* aqueous-phase Si–O bond scission via O-attack of NH2OH on the SiO2 model cluster Si(OSiH3)2(OH)-OSiH3, associative attack at 1 molar etchant, with 3 more water molecules included explicitly: ωB97M-V/SMD//B3LYP-D4 (remark: this method missed its lab check) Gibbs free energy barrier at 25 °C (largest rise from the reactants or any preceding minimum) 88.7 kJ mol⁻¹, per-bond log10 TST rate (rate in s⁻¹) for 1 M etchant at T = 25 °C -2.7, log k2 (Eyring, per bond, k2 in M⁻¹ s⁻¹, 25 °C, infinite dilution) -2.7
* magnesium-doped wurtzite ZnO (66.7% of cation sites), (0001) epitaxial film, biaxial strain of -2%, alloy modelled by one Mg32Zn16O48 SQS, spatially uniform P reversal passing through hexagonal BN-like layers: LDA (remark: the same calculation in r2SCAN+rVV10 missed its lab check; real films switch at far lower fields) intrinsic coercive field for forward switching, from the steepest slope of the energy path 32.3 MV/cm, intrinsic coercive field from the maximum slope of the switching path, backward 32.3 MV/cm
* thermal ALD of Ir on Ir(111) from Ir(MeCp)(chd), then N2O, doses: 10 Pa for 2 s then 100 Pa for 10 s, with 5 s purges, chd: 1,3-cyclohexadiene: a mean-field microkinetic model on optB88-vdW//rev-vdW-DF2 (worse than guessing on published processes) (remark: this model missed its lab check; the model has no sink for the precursor's carbon, so any that stays limits growth) lower limit of the ALD temperature window (scanned from 50 to 400 °C) 275 °C
* ferroelectric o-phase (Pca21) Hf0.5Zr0.5O2 (001) layer between two grounded W (110) contacts, 8 cation planes thick, ordered alloy, bcc W strained to fit the film, abrupt single-domain model, polarization counted from cubic fluorite, with 1/2 N added for each outermost cation at its top interface, at the top electrode: LDA on r²SCAN+rVV10 geometries (remark: the same calculation in r2SCAN+rVV10 missed its lab check; includes any change in the interface's bonding) n-type Schottky barrier for P away from the electrode relative to P toward it -0.03 eV
* a-SiO2 functionalized with OH at 4.1 groups/nm², Ga atom (in CH3Ga; bonded to C, and to 2 O of the surface) of the adsorbed product of the step O-H* + O-GaMe2* → (O)2GaMe* + CH4 (earlier: GaMe3 binds at O-H and loses Me as CH4), at a coverage of 0.69/nm²: r²SCAN ΔSCF on r²SCAN+rVV10 geometries (remark: its lab check passed, but had no case like this; one small patch, and a learned potential made the glass; the surface is metastable, as it has a lower form; its calibration, in a metal, may not carry over; the product may have lower forms) Ga 2p3/2 XPS peak position on a binding-energy scale zeroed at the adsorbate-free surface's vacuum level and calibrated with one measured line 1124.26 eV
* K single atom on pristine 1H-phase MoTe2 monolayer, free-standing: RPBE on r²SCAN+rVV10 geometries (remark: the same calculation in r2SCAN+rVV10 missed its lab check) binding strength at the deepest site, measured from the isolated atom (positive if bound) 0.82 eV, ETS − E_free atom for penetration through the sheet 4.77 eV
* elementary step AlH(CH3)2Cl* + Ir(CO)3* → Al(CH3)2Cl* + IrH(CO)3* on Al/Ir-terminated IrAl(110): harmonic transition-state theory on r²SCAN+rVV10//rev-vdW-DF2 (remark: the same calculation in rev-vdW-DF2 missed its lab check on barriers; a bond is so stretched that an adsorbate may be little more than its pieces) log10 of the site-normalized forward rate constant in s⁻¹ at unit coverages, 200 °C 1.3, log10 of the site-normalized forward rate constant in s⁻¹ at unit coverages, 300 °C 3.3, log10 of the site-normalized forward rate constant in s⁻¹ at unit coverages, 400 °C 4.7
* aluminum-doped germanium (Fd-3m) with a substitutional dopant concentration of 2.0×10²⁰ cm⁻³ (0.463 at.%), periodic neutral impurities, r2SCAN lattice of the undoped host, spin-orbit coupling neglected, conduction band minimum taken at the L point: r²SCAN (remark: the same calculation in HSE06 missed its lab check; the band edge that is followed isn't the host's outermost in this method) calculated doping-induced change in the separation of the host-like conduction and valence band edges -0.004 eV
* In-Ga-O in the amorphous phase (In:Ga at. ratio 2:1), Ga atom (bonded to 4 O at 1.84 to 1.92 Å), quenched, defect-free, sample ID 2: r²SCAN with semicore states (remark: such values missed their lab check; a learned potential made the glass) ⁷¹Ga quadrupole coupling constant (C_Q) 15.0 MHz
* amorphous Al2O3/amorphous Si3N4 heterostructure, Al atom (bonded to 5 O at 1.82 to 1.92 Å; 4.6 Å into the amorphous Al2O3 from the interface) in a stack: r²SCAN ΔSCF on HSE06 geometries (remark: atoms' shifts narrowly missed their lab check; one small model of the interface; the frozen core made Al's shifts 12% off in test molecules) Al 2p XPS peak shift towards higher binding energy from the average position inside the amorphous Al2O3 0.32 eV
* unsupported (10-10) nanosheet of 6 cation layers taken from the wurtzite polymorph of ZnO (P6_3mc), (2×1) surface cell of 34 Å², 2 HF adsorbed per side: one-shot HSE06 on r²SCAN+rVV10 orbitals and geometries (remark: not checked against measurements) surface energy σ (mean of both faces, relative to the crystal and free HF at 0 K) -0.3 J m⁻², energy above the bulk hexagonal wurtzite phase (P63mc) plus free HF at 0 K -57.0 meV per cation, energy of adsorption on the initially bare film, per HF (negative when energetically favoured) -1.400 eV
* peracetic acid (PAA) oxidation of the Si–Si bond of the Si model cluster SiH(OH)2–SiH3 in aqueous solution, with 3 extra water molecules treated explicitly, 1 mol L⁻¹ etchant, oxidation via a multistep mechanism: ωB97M-V/SMD//B3LYP-D4 (remark: this method missed its lab check; the change with temperature is unreliable) Gibbs free energy barrier at 80 °C (largest rise from the reactants or any preceding minimum) 83.4 kJ mol⁻¹, per-bond log10 TST rate (rate in s⁻¹) for 1 M etchant at T = 80 °C 0.5
* As substituting for Si at the coincidence interface of tetragonal MoSi2(110) with Si-terminated 3C-SiC(111), substituting on the most compressed Si site, one solute atom per 0.71 nm², matched at 4:9 surface cells, rotated by 0.1°, SiC strained by -2% and -2.3%: r²SCAN (remark: not checked against measurements; an idealized interface, with no sites tried inside the SiC) solute binding energy relative to a substitutional site in bulk MoSi2, negative if bound -0.38 eV
* Ge(111) surface covered with adsorbed hydrogen, reaction BCl3(g) + H* → BCl2* + HCl(g) (exchange with a surface group; the two bonds swap partners) at a surface Ge atom, 1.25 nm² slab cell: transition-state theory on RPBE//r²SCAN+rVV10 (remark: not checked against measurements) log10 of the reaction rate per free site in s⁻¹ from the gas at 1 Torr and 300 °C -15.2, log10 of the reaction rate per free site in s⁻¹ from the gas at 1 Torr and 400 °C -12.6, log10 of the reaction rate per free site in s⁻¹ from the gas at 1 Torr and 500 °C -10.6
* isolated neutral Sr–Lu atom pair, lowest state found, referenced to the free atoms: scalar-relativistic ωB97M-V (remark: not checked against measurements) interaction energy at a separation of 2.4 Å 2.100 eV, interaction energy at a separation of 2.6 Å 1.225 eV, interaction energy at a separation of 2.8 Å 0.728 eV, interaction energy at a separation of 3 Å 0.491 eV
* SiO on Si-terminated tetragonal MoSi2(112) with 14.5 preadsorbed O atoms per nm², simulation cell of 1.24 nm² in the surface plane: rev-vdW-DF2 (remark: this method missed its lab check on clean surfaces; the surface itself rearranges; the layer rearranges into a higher form than its reference, and a lower one may exist; the layer has a lower arrangement that the search missed; may include a further rebuilding of the surface) energy of adsorption (negative = exothermic) -1.32 eV, E_ads − E_ads(clean surface), positive if weaker 1.13 eV